r2SCAN run on (10-10)-oriented GaCu2Y3Mg3 surface (P-62m), 12.9 Å film finished: work function Φ = 3.15 eV
r2SCAN run on ordered Ta0.5Nb0.5N (Imm2), Zr_Nb center, 20% Zr finished: unit-cell parameter a = 2.908 Å, cell parameter along the b axis = 2.910 Å, lattice constant c = 10.37 Å, mean dopant–neighbour distance over the 6 closest atoms = 2.281 Å, relative variation of the volume per atom = 1.128 %
SevenNet-0 (machine-learned potential) run on AlGa2N2As (Pm), neutral Al_Ga center (site 3 of 4), 24-atom cell, from the pure elements finished: formation enthalpy = -1.18 eV
HSE06 run on (110)-oriented SnCo4Sc5 surface (P4/mmm), 8.7 Å film (remark: doubtful) finished: net magnetization = 0.20 μB per atom
rev-vdW-DF2 run on Al3Zn3Ta2 (Pmmm), Ga_Zn center (next to 4 Al, 4 Ta and 4 Zn), 1 in 12 finished: mean density of states in a window of roughly ±0.4 eV centred on EF = 0.368 states/eV per atom
r2SCAN run on SrNaAs (F-43m), neutral V_Sr center, 24-atom cell finished: average outward movement of the atoms coordinating the defect site = 0.111 Å, displacement d_max of the most displaced host atom = 0.220 Å
PBEsol+D3 run on (010)-oriented Sn2SrCs2Se4 surface (C2/m), 6.3 Å film (remark: doubtful: it includes the strain energy of another functional's geometry) finished: surface formation energy = 0.46 J/m^2
HSE06 run on IrSb (P63/mmc), Pt substituting for Ir, 1 in 24 finished: mean density of states in a window of roughly ±0.4 eV centred on EF = 0.364 states/eV per atom
PBEsol run on (010)-oriented GaNi3Mn surface (C2/c), 12.9 Å film finished: surface formation energy = 2.57 J/m^2
r2SCAN run on IrAsTe (P213) finished: heat of formation = -0.51 eV/atom
MS-PBEl run on Al3PtCa2 (P63/mmc), neutral V_Ca center, 36-atom cell, from the pure elements (remark: doubtful: it includes the strain energy of another functional's geometry) finished: formation enthalpy = 1.82 eV
PBEsol+DMFT run on MnCu2SiSe4 (Pmn21), Ga_Si center, 1 in 4 finished: maximum PM-phase persistent d-shell moment = 4.792 Bohr magnetons, max. d-shell μ_inst = 4.814 Bohr magnetons
r²SCAN+SOC run on (001)-oriented HT-PtTiGe surface (Pnma), 15.0 Å film (remark: doubtful: it includes the strain energy of another functional's geometry) finished: surface formation energy = 2.04 J/m^2
PBEsol run on (110)-oriented AuPt2Hf surface (P4/mmm), 12.2 Å film finished: work function Φ = 4.90 eV
HSE06 run on Zn2Ag6Au, (110) slab, about 11 Å thick (on the ordered crystal's own axes), with In for the outermost Ag finished: mean density of states in a window of roughly ±0.2 eV centred on EF = 0.274 states/eV per atom
HSE06 run on Sn2BaGe (I-42m) finished: cell volume per atom = 29.3 A^3/atom
RS-DDH run on Cu2SrO2 (I41/amd), Se_O center, 1 in 20 finished: computed widest band gap in the vicinity of the Fermi level = 3.335 eV, computed ε(lowest unoccupied) − ε(highest occupied) = 3.335 eV [experiment: Cu2SrO2 (I41/amd): band gap = 3.2 eV (p-type)]
HSE06 run on Pt2PdNi3 (P3m1) finished: mean density of states in a window of roughly ±0.2 eV centred on EF = 0.314 states/eV per atom, near-EF spin polarization = -18.19 %, largest local spin magnetic moment μ_spin = 1.357 Bohr magnetons
mBEEF run on AlGa2AsSb2 (P2), Sn_Sb center (site 3 of 3), 1 in 8 finished: computed ε(lowest unoccupied) − ε(highest occupied) = 0.000 eV
MGGAC run on SnCuAuAg, (010) slab, about 9 Å thick (on the ordered crystal's own axes) finished: mean density of states in a window of roughly ±0.2 eV centred on EF = 0.284 states/eV per atom
SCAN+rVV10 run on ScSbSe (P4/nmm), (110) surface, 8.0 Å film (remark: doubtful: it includes the strain energy of another functional's geometry) finished: surface formation energy = 0.66 J/m^2
HLE16 run on AlGaIn2Se6 (C2/c) finished: hole effective mass mh* harmonically averaged over directions = 1.977 m0
LDA run on plumbic oxide (Pnma), Al_Pb center, 1 in 8 finished: mean density of states in a window of roughly ±0.4 eV centred on EF = 0.611 states/eV per atom
r²SCAN+rVV10 run on GeAs2Te4 (R-3m), B_Ge center, 1 in 4 finished: unit-cell parameter a = 4.119 Å, lattice constant c = 39.70 Å, mean dopant–neighbour distance over the 6 closest atoms = 2.817 Å, relative variation of the volume per atom = 0.277 %